Computed values

crystal; space group; case; method; computed band gap [eV]; measured
BeO; Fm-3m; -; HSE06; 10.4; BeO (P63mc): band gap 10.4 eV
Ag₄KF₄; C2/m; spin-restricted; r2SCAN; 0.0; -